Computed values

one hydrogen atom introduced into the amorphous Cu₅₀Zr₅₀ structure, one cell, deepest site, neighbors: Zr (2.03 Å), Zr (2.06 Å), Zr (2.08 Å), Zr (2.09 Å), ZPE excluded by PBEsol on rescaled r²SCAN geometries (remark: the same calculation in r2SCAN missed its lab check on diffusion barriers; a learned potential made the glass) => E_sol (most stable site, per atom, vs. H₂ gas) -0.94 eV
one hydrogen atom introduced into the amorphous Ta₅₀N₃₂O₁₈ structure, in one cell, at the most stable site, with nearby atoms Ta 1.94, Ta 1.97, O 2.28 Å away, without zero-point energy by PBEsol on rescaled r²SCAN geometries (remark: not checked against measurements; a learned potential made the glass) => E_sol (most stable site, per atom, vs. H₂ gas) -0.54 eV
one hydrogen atom introduced into the amorphous Ru₅₀Ta₅₀ structure, averaged over structural models, ZPE neglected by RPBE on rescaled r²SCAN geometries (remark: the same calculation in r2SCAN missed its lab check on diffusion barriers; a learned potential made the glass) => E_sol (most stable site, per atom, vs. H₂ gas) -0.16 eV
one chlorine atom introduced into the amorphous Ta₄N₅ structure, averaged over structural models, ZPE neglected by r²SCAN (remark: not checked against measurements; a most stable site has a host atom moved to another place, and a lower one may have been missed; the glass itself settled at a site, which makes this unsure; a learned potential made the glass) => E_sol (most stable site, per atom, vs. Cl₂ gas) -0.72 eV
an extra N atom in amorphous TaN, in one cell, at the most stable site, with nearby atoms Ta 2.14, Ta 2.18, Ta 2.18, Ta 2.21, Ta 2.22, Ta 2.39 Å away, without zero-point energy by RPBE on rescaled r²SCAN geometries (remark: not checked against measurements; a learned potential made the glass) => E_sol (most stable site, per atom, vs. N₂ gas) -1.16 eV
one fluorine atom introduced into the amorphous Ru₅₀Ta₅₀ structure, averaged over structural models, ZPE neglected by r²SCAN (remark: not checked against measurements; a learned potential made the glass) => E_sol (most stable site, per atom, vs. F₂ gas) -2.21 eV